Relaxed structures from a DFT study of Ge on Sb's site at the Ga core of the 90° Shockley partial in GaSb (F-43m)

They can include metastable forms and reference structures, such as a clean host or a free molecule. Learned potentials proposed many of the starting structures, and made any amorphous part.

The defect in the dipole's cell (Ga288GeSb287, charge -1), relaxed in r2SCAN:
576
Lattice="21.2393 -21.3152 0.0118 23.7565 21.3152 -0.032 0 0 17.3492" pbc="T T T"
Sb 22.129 -18.208 0.013
Ga 24.613 -17.327 0.011
Sb 24.505 -14.664 0.008
Sb 16.978 -14.637 0.011
Ga 19.491 -13.752 0.013
Ga 26.98 -13.736 0.001
Sb 11.883 -11.092 0.021
Sb 19.449 -11.089 0.01
Sb 26.925 -11.091 -0.001
Ga 21.961 -10.21 0.006
Sb 29.427 -7.569 -0.005
Sb 21.987 -7.549 0.007
Ga 24.495 -6.66 0.003
Ga 31.917 -6.706 0.016
Ga 9.303 -6.611 0.018
Ga 16.985 -6.643 0
Sb 31.965 -4.054 0.014
Sb 17.103 -3.983 -0.005
Sb 24.611 -3.998 0.002
Sb 9.213 -3.95 0.019
Ga 4.15 -3.091 0.018
Ga 19.654 -3.108 0.001
Ga 27.12 -3.099 -0.006
Sb 20.007 -0.46 0.001
Ga 1.24 0.45 0.035
Sb 22.85 3.103 -0.003
Sb 38.353 3.065 0.006
Sb 15.509 3.233 -0.005
Ga 25.374 4.011 -0.004
Ga 40.852 4.018 -0.01
Ga 17.985 4.052 0
Sb 33.098 6.607 0.023
Sb 18.063 6.686 0.004
Sb 25.497 6.669 -0.002
Ga 35.63 7.527 -0.006
Ga 20.545 7.563 -0.003
Ga 28.019 7.551 0.002
Sb 20.572 10.21 0.001
Sb 28.062 10.215 -0.001
Ga 15.6 11.039 0.024
Ga 23.058 11.11 -0.008
Ga 30.579 11.104 0.012
Sb 23.023 13.766 -0.01
Sb 30.556 13.773 -0.004
Ga 18.05 14.573 -0.016
Ga 25.515 14.662 -0.012
Sb 25.412 17.318 -0.018
Ga 20.402 18.184 -0.016
Sb 3.782 -0.438 0.097
Ga 8.575 0.647 0.074
Ga 33.073 3.913 0.068
Sb 15.581 13.678 0.065
Ga 34.464 -3.262 0.185
Ga 14.932 0.676 0.344
Sb 34.983 -0.683 0.689
Ga 12.636 0.671 1.328
Sb 37.62 -0.652 1.922
Sb 13.223 -3.851 2
Sb 11.857 3.164 1.997
Ga 7.13 3.981 1.963
Sb 28.199 -14.677 2.142
Sb 30.626 -11.11 2.143
Ga 13.174 -6.539 2.094
Ga 15.853 -3.043 2.142
Sb 31.101 -0.498 2.12
Ga 26.276 0.461 2.093
Ga 42.516 0.472 2.14
Ga 14.267 4.144 2.124
Ga 9.409 7.576 2.082
Ga 24.122 18.197 2.148
Sb 18.393 -18.192 2.179
Ga 20.887 -17.296 2.181
Sb 20.761 -14.643 2.176
Ga 15.662 -13.793 2.18
Ga 23.259 -13.765 2.168
Sb 15.654 -11.104 2.171
Sb 23.207 -11.107 2.17
Ga 33.122 -10.294 2.157
Ga 10.624 -10.155 2.194
Ga 18.181 -10.208 2.18
Ga 25.698 -10.212 2.169
Sb 33.113 -7.666 2.164
Sb 25.717 -7.558 2.17
Sb 10.635 -7.459 2.18
Sb 18.214 -7.535 2.187
Ga 20.743 -6.66 2.178
Ga 28.21 -6.677 2.161
Sb 5.463 -3.956 2.194
Sb 20.865 -3.996 2.183
Sb 28.302 -4.019 2.162
Ga 38.003 -3.267 2.167
Ga 30.795 -3.157 2.185
Ga 23.392 -3.096 2.168
Ga 7.968 -2.989 2.22
Sb 16.406 -0.428 2.242
Sb 23.726 -0.445 2.151
Ga 18.897 0.445 2.202
Ga 5.099 0.469 2.249
Sb 4.644 3.114 2.159
Sb 19.142 3.101 2.171
Sb 26.634 3.107 2.152
Ga 36.937 3.862 2.168
Ga 21.638 3.999 2.169
Ga 29.205 3.97 2.16
Sb 29.295 6.645 2.162
Sb 36.887 6.571 2.156
Sb 21.76 6.656 2.166
Sb 14.347 6.754 2.166
Ga 31.84 7.51 2.205
Ga 16.84 7.557 2.173
Ga 24.257 7.564 2.166
Sb 16.852 10.19 2.187
Sb 24.303 10.223 2.165
Sb 31.869 10.205 2.178
Ga 19.326 11.086 2.17
Ga 26.808 11.121 2.165
Sb 19.289 13.733 2.168
Sb 26.789 13.784 2.161
Ga 21.762 14.637 2.16
Ga 29.298 14.695 2.167
Sb 21.653 17.289 2.15
Sb 23.778 20.855 2.158
Ga 35.586 -6.817 2.274
Sb 34.288 3.011 2.29
Sb 35.56 -4.185 2.373
Sb 7.695 -0.329 2.381
Ga 33.547 0.444 2.606
Sb 12.66 -0.371 3.864
Ga 12.079 -2.964 4.227
Sb 41.232 -0.463 4.247
Ga 29.87 0.448 4.241
Ga 38.658 0.452 4.202
Ga 10.666 4.086 4.211
Sb 10.65 6.721 4.24
Sb 22.146 -18.202 4.345
Ga 24.631 -17.311 4.331
Sb 16.975 -14.651 4.343
Sb 24.492 -14.662 4.34
Ga 19.491 -13.764 4.342
Ga 26.978 -13.791 4.315
Sb 19.452 -11.102 4.342
Sb 26.913 -11.139 4.33
Ga 29.39 -10.26 4.316
Ga 14.397 -10.154 4.329
Ga 21.962 -10.221 4.338
Sb 21.992 -7.56 4.339
Sb 29.381 -7.626 4.329
Sb 14.411 -7.461 4.302
Ga 31.88 -6.853 4.332
Ga 24.494 -6.662 4.335
Sb 31.88 -4.235 4.329
Sb 24.609 -4.004 4.331
Ga 4.118 -3.11 4.349
Ga 19.62 -3.086 4.348
Ga 27.112 -3.109 4.327
Sb 3.763 -0.453 4.346
Sb 27.382 -0.454 4.303
Ga 1.256 0.46 4.327
Sb 15.424 3.101 4.269
Sb 22.865 3.104 4.333
Sb 38.322 3.097 4.32
Sb 8.19 3.232 4.282
Ga 17.911 3.98 4.333
Ga 25.391 4.007 4.323
Ga 40.847 4.005 4.308
Sb 18.031 6.635 4.34
Sb 25.513 6.672 4.327
Ga 20.519 7.53 4.333
Ga 35.631 7.512 4.336
Ga 13.118 7.59 4.332
Ga 28.037 7.565 4.326
Sb 13.115 10.215 4.339
Sb 20.557 10.183 4.332
Sb 28.088 10.239 4.327
Ga 23.042 11.094 4.334
Ga 30.611 11.151 4.337
Sb 23.01 13.75 4.33
Sb 30.622 13.839 4.328
Ga 18.051 14.596 4.346
Ga 25.501 14.645 4.326
Sb 25.388 17.3 4.318
Ga 20.41 18.2 4.315
Sb 11.883 -11.103 4.355
Ga 16.959 -6.606 4.353
Ga 9.389 -6.486 4.356
Sb 39.216 -4.071 4.361
Sb 17.046 -3.934 4.362
Sb 9.411 -3.776 4.353
Sb 19.987 -0.439 4.422
Ga 15.144 0.43 4.39
Ga 22.536 0.453 4.36
Sb 30.433 3.065 4.356
Sb 33.092 6.596 4.405
Ga 15.614 11.027 4.365
Sb 15.602 13.655 4.405
Ga 34.289 -3.29 4.538
Ga 33.056 3.899 4.465
Ga 8.774 0.672 4.675
Sb 33.801 -0.695 5.061
Ga 11.054 0.65 5.686
Sb 31.151 -0.67 6.26
Sb 37.667 -0.502 6.434
Ga 42.497 0.457 6.421
Sb 11.811 3.136 6.369
Ga 9.431 7.562 6.433
Sb 18.369 -18.203 6.512
Ga 20.871 -17.311 6.512
Sb 20.747 -14.654 6.516
Sb 28.191 -14.623 6.516
Ga 23.247 -13.775 6.511
Ga 15.709 -13.741 6.51
Sb 15.678 -11.07 6.494
Sb 23.195 -11.117 6.511
Sb 30.631 -11.114 6.484
Ga 33.115 -10.258 6.519
Ga 10.624 -10.161 6.522
Ga 18.202 -10.197 6.508
Ga 25.688 -10.232 6.497
Sb 25.7 -7.579 6.505
Sb 33.108 -7.631 6.529
Sb 10.634 -7.465 6.521
Sb 18.232 -7.535 6.503
Ga 20.758 -6.66 6.506
Ga 28.191 -6.715 6.5
Ga 13.171 -6.548 6.493
Sb 28.253 -4.07 6.503
Sb 5.431 -3.998 6.508
Sb 20.879 -4.001 6.501
Sb 13.215 -3.858 6.482
Ga 30.742 -3.272 6.477
Ga 37.961 -3.168 6.509
Ga 23.406 -3.103 6.503
Ga 7.926 -3.04 6.505
Sb 23.752 -0.454 6.516
Ga 26.258 0.478 6.494
Sb 4.602 3.114 6.506
Sb 19.119 3.091 6.505
Sb 26.615 3.122 6.503
Ga 14.295 3.997 6.459
Ga 21.629 3.986 6.497
Ga 29.166 4.008 6.496
Ga 37.043 3.991 6.527
Ga 7.056 4.055 6.5
Sb 14.325 6.648 6.481
Sb 21.754 6.648 6.501
Sb 29.28 6.672 6.505
Sb 36.954 6.66 6.502
Ga 16.81 7.52 6.509
Ga 24.256 7.547 6.496
Ga 31.817 7.549 6.541
Sb 16.84 10.163 6.531
Sb 24.299 10.208 6.498
Sb 31.86 10.23 6.515
Ga 19.321 11.056 6.502
Ga 26.804 11.1 6.497
Sb 19.297 13.703 6.499
Sb 26.775 13.761 6.492
Ga 21.761 14.644 6.496
Ga 29.281 14.659 6.491
Sb 21.657 17.302 6.489
Ga 24.129 18.209 6.487
Sb 23.805 20.871 6.463
Ga 35.594 -6.806 6.578
Sb 35.566 -4.174 6.645
Ga 15.809 -3.004 6.554
Sb 7.339 -0.428 6.611
Ga 18.67 0.449 6.581
Ga 4.857 0.452 6.555
Sb 34.522 3.064 6.634
Sb 16.067 -0.345 6.737
Ga 35.238 0.49 6.94
Sb 11.069 -0.41 8.2
Ga 30.135 0.45 8.543
Sb 14.446 -7.513 8.64
Ga 11.711 -2.999 8.553
Sb 27.55 -0.457 8.596
Sb 41.386 -0.465 8.627
Ga 38.902 0.437 8.556
Sb 30.471 3.093 8.635
Ga 10.685 4.08 8.559
Sb 10.645 6.708 8.607
Ga 13.128 7.548 8.647
Sb 22.126 -18.207 8.687
Ga 24.606 -17.314 8.685
Sb 24.495 -14.656 8.683
Sb 16.979 -14.636 8.685
Ga 19.492 -13.752 8.688
Ga 26.965 -13.73 8.676
Sb 11.882 -11.092 8.696
Sb 19.45 -11.089 8.684
Sb 26.923 -11.087 8.674
Ga 14.408 -10.19 8.668
Ga 21.961 -10.21 8.681
Ga 29.415 -10.218 8.653
Sb 29.427 -7.57 8.669
Sb 21.987 -7.549 8.682
Ga 24.497 -6.664 8.677
Ga 31.917 -6.707 8.69
Ga 9.304 -6.613 8.692
Ga 16.986 -6.645 8.675
Sb 31.965 -4.055 8.688
Sb 39.206 -4.1 8.654
Sb 9.212 -3.951 8.694
Sb 17.104 -3.984 8.669
Sb 24.612 -4 8.677
Ga 4.15 -3.098 8.692
Ga 19.655 -3.108 8.675
Ga 27.121 -3.099 8.668
Sb 20.008 -0.461 8.675
Ga 1.232 0.449 8.711
Ga 22.52 0.456 8.658
Sb 8.267 3.106 8.658
Sb 22.849 3.104 8.672
Sb 38.355 3.065 8.68
Sb 15.511 3.232 8.672
Ga 33.073 3.912 8.743
Ga 25.373 4.011 8.671
Ga 40.855 4.019 8.665
Ga 17.988 4.052 8.675
Sb 33.098 6.607 8.697
Sb 18.062 6.686 8.679
Sb 25.497 6.669 8.672
Ga 35.63 7.527 8.669
Ga 20.545 7.563 8.671
Ga 28.019 7.551 8.676
Sb 13.122 10.177 8.657
Sb 20.572 10.21 8.676
Sb 28.062 10.214 8.673
Ga 15.605 11.042 8.699
Ga 23.058 11.109 8.667
Ga 30.58 11.103 8.687
Sb 15.581 13.68 8.74
Sb 23.022 13.765 8.665
Sb 30.555 13.771 8.67
Ga 18.051 14.574 8.659
Ga 25.514 14.66 8.663
Sb 25.41 17.316 8.656
Ga 20.402 18.184 8.659
Sb 3.775 -0.444 8.773
Ga 8.597 0.43 8.756
Ga 34.464 -3.263 8.859
Ga 14.943 0.672 9.017
Sb 34.984 -0.684 9.362
Ga 12.652 0.664 10.013
Sb 37.62 -0.652 10.597
Sb 13.227 -3.856 10.68
Sb 11.872 3.153 10.702
Sb 28.192 -14.631 10.832
Sb 15.654 -11.104 10.847
Sb 23.207 -11.106 10.846
Sb 30.626 -11.106 10.82
Ga 33.124 -10.293 10.834
Sb 33.113 -7.666 10.839
Sb 25.718 -7.56 10.846
Ga 28.211 -6.678 10.836
Ga 13.175 -6.544 10.77
Sb 28.303 -4.02 10.837
Ga 38.002 -3.268 10.842
Ga 23.393 -3.096 10.842
Ga 15.857 -3.045 10.817
Sb 31.104 -0.498 10.795
Sb 23.727 -0.445 10.825
Ga 26.277 0.46 10.768
Ga 42.514 0.472 10.815
Sb 4.6 3.101 10.847
Sb 19.141 3.102 10.848
Sb 26.634 3.108 10.826
Ga 36.937 3.861 10.842
Ga 7.043 4.044 10.812
Ga 21.637 3.999 10.844
Ga 29.205 3.97 10.834
Ga 14.282 4.142 10.807
Sb 29.295 6.645 10.836
Sb 36.887 6.571 10.831
Sb 21.759 6.656 10.841
Sb 14.347 6.753 10.844
Ga 9.42 7.58 10.777
Ga 16.841 7.556 10.849
Ga 24.257 7.563 10.841
Sb 24.302 10.223 10.84
Ga 19.326 11.086 10.845
Ga 26.807 11.119 10.839
Sb 19.289 13.733 10.843
Sb 26.787 13.782 10.836
Ga 21.762 14.637 10.835
Ga 29.296 14.688 10.842
Sb 21.653 17.289 10.825
Ga 24.122 18.196 10.823
Sb 23.775 20.854 10.835
Sb 18.396 -18.191 10.855
Ga 20.891 -17.296 10.862
Sb 20.76 -14.643 10.853
Ga 15.662 -13.793 10.855
Ga 23.257 -13.762 10.852
Ga 10.624 -10.156 10.869
Ga 18.181 -10.208 10.856
Ga 25.7 -10.216 10.851
Sb 10.635 -7.458 10.857
Sb 18.214 -7.535 10.862
Ga 35.586 -6.818 10.949
Ga 20.744 -6.66 10.853
Sb 5.457 -3.964 10.871
Sb 20.866 -3.996 10.858
Ga 30.797 -3.157 10.86
Ga 7.964 -3.01 10.907
Sb 16.409 -0.43 10.919
Ga 18.901 0.446 10.876
Ga 5.087 0.458 10.926
Ga 31.84 7.509 10.88
Sb 16.852 10.19 10.863
Sb 31.869 10.205 10.853
Sb 35.56 -4.186 11.047
Sb 34.288 3.01 10.965
Sb 7.68 -0.349 11.099
Ga 33.551 0.444 11.279
Sb 12.66 -0.374 12.548
Ga 12.076 -2.968 12.903
Sb 41.231 -0.463 12.922
Ga 29.872 0.449 12.916
Ga 38.657 0.451 12.877
Ga 10.661 4.092 12.906
Sb 10.65 6.725 12.933
Sb 22.145 -18.202 13.029
Ga 24.629 -17.311 13.044
Sb 16.975 -14.651 13.018
Sb 24.492 -14.662 13.021
Ga 19.49 -13.764 13.02
Ga 26.978 -13.791 13.032
Sb 11.884 -11.103 13.029
Sb 19.452 -11.102 13.017
Sb 26.913 -11.14 13.015
Ga 29.39 -10.26 12.997
Ga 14.397 -10.154 13.005
Ga 21.963 -10.22 13.016
Sb 21.992 -7.56 13.014
Sb 29.381 -7.626 13.004
Sb 14.411 -7.46 12.98
Ga 31.88 -6.853 13.008
Ga 24.495 -6.662 13.011
Ga 16.959 -6.606 13.028
Ga 9.389 -6.487 13.035
Sb 31.881 -4.234 13.004
Sb 39.217 -4.071 13.036
Sb 24.61 -4.004 13.006
Sb 17.046 -3.934 13.039
Sb 9.409 -3.778 13.04
Ga 4.117 -3.111 13.028
Ga 19.62 -3.086 13.023
Ga 27.114 -3.108 13.002
Sb 3.76 -0.455 13.028
Sb 27.383 -0.453 12.977
Ga 1.254 0.46 13.003
Ga 22.537 0.453 13.034
Sb 15.423 3.099 12.957
Sb 22.865 3.104 13.008
Sb 30.434 3.065 13.031
Sb 38.322 3.096 12.995
Sb 8.189 3.237 13.037
Ga 17.91 3.98 13.011
Ga 25.391 4.008 12.998
Ga 40.847 4.004 12.983
Sb 18.03 6.635 13.016
Sb 25.513 6.672 13.002
Ga 20.518 7.529 13.008
Ga 35.631 7.511 13.01
Ga 13.12 7.591 13.013
Ga 28.037 7.565 13.001
Sb 13.116 10.216 13.016
Sb 20.557 10.182 13.008
Sb 28.088 10.239 13.002
Ga 15.615 11.027 13.04
Ga 23.042 11.093 13.009
Ga 30.611 11.151 13.012
Sb 23.01 13.749 13.005
Sb 30.621 13.839 13.004
Ga 18.051 14.595 13.021
Ga 25.5 14.645 13.001
Sb 25.388 17.3 12.994
Ga 20.41 18.2 12.989
Sb 19.987 -0.439 13.098
Ga 15.146 0.427 13.066
Ga 33.057 3.899 13.14
Sb 33.092 6.596 13.08
Sb 15.602 13.655 13.08
Ga 34.29 -3.29 13.213
Ga 8.794 0.674 13.378
Sb 33.802 -0.695 13.735
Ga 11.078 0.659 14.384
Sb 31.152 -0.669 14.936
Sb 37.667 -0.503 15.109
Ga 42.498 0.456 15.096
Sb 11.786 3.151 15.075
Ga 14.274 3.995 15.14
Ga 9.42 7.558 15.13
Sb 23.805 20.87 15.139
Sb 18.365 -18.204 15.188
Ga 20.867 -17.312 15.193
Sb 20.748 -14.654 15.193
Sb 28.198 -14.671 15.206
Ga 23.249 -13.777 15.195
Ga 15.709 -13.742 15.185
Sb 15.678 -11.07 15.169
Sb 23.196 -11.118 15.188
Sb 30.63 -11.116 15.162
Ga 33.113 -10.259 15.196
Ga 10.625 -10.161 15.198
Ga 18.201 -10.197 15.183
Ga 25.687 -10.229 15.178
Sb 25.699 -7.577 15.181
Sb 33.107 -7.631 15.204
Sb 10.634 -7.466 15.199
Sb 18.232 -7.535 15.178
Ga 20.757 -6.659 15.181
Ga 28.191 -6.714 15.175
Ga 13.169 -6.541 15.17
Sb 28.253 -4.069 15.178
Sb 5.435 -3.991 15.186
Sb 20.879 -4.001 15.176
Sb 13.211 -3.849 15.162
Ga 30.742 -3.271 15.153
Ga 37.961 -3.169 15.184
Ga 23.406 -3.102 15.177
Ga 7.926 -3.016 15.193
Ga 15.807 -3.001 15.23
Sb 23.752 -0.453 15.19
Ga 4.868 0.463 15.228
Ga 26.258 0.478 15.168
Sb 4.642 3.123 15.193
Sb 19.12 3.09 15.182
Sb 26.615 3.122 15.178
Ga 21.63 3.986 15.172
Ga 29.166 4.008 15.17
Ga 37.042 3.99 15.201
Sb 14.324 6.646 15.16
Sb 21.754 6.648 15.176
Sb 29.28 6.672 15.18
Sb 36.953 6.659 15.177
Ga 16.807 7.519 15.185
Ga 24.256 7.548 15.171
Ga 31.818 7.549 15.216
Sb 16.839 10.162 15.207
Sb 24.3 10.208 15.173
Sb 31.86 10.23 15.19
Ga 19.32 11.056 15.177
Ga 26.805 11.102 15.172
Sb 19.297 13.702 15.174
Sb 26.777 13.764 15.167
Ga 21.76 14.643 15.171
Ga 29.283 14.666 15.167
Sb 21.657 17.302 15.163
Ga 24.129 18.209 15.163
Ga 35.593 -6.806 15.253
Sb 35.566 -4.174 15.32
Sb 7.351 -0.406 15.321
Ga 18.668 0.449 15.256
Sb 34.521 3.063 15.309
Sb 16.066 -0.343 15.415
Ga 7.14 3.99 15.35
Ga 35.237 0.489 15.615
Sb 11.017 -0.39 16.893
Ga 11.701 -2.971 17.229
Ga 38.903 0.436 17.231
Ga 30.133 0.451 17.217
Ga 10.523 4.03 17.243
Ga 14.408 -10.189 17.343
Ga 29.413 -10.216 17.329
Sb 14.445 -7.511 17.314
Sb 39.206 -4.101 17.329
Sb 27.548 -0.457 17.271
Sb 41.386 -0.466 17.302
Ga 22.52 0.456 17.333
Ge 8.288 3.118 17.333
Sb 30.471 3.093 17.31
Sb 10.642 6.673 17.284
Ga 13.113 7.539 17.322
Sb 13.119 10.17 17.331
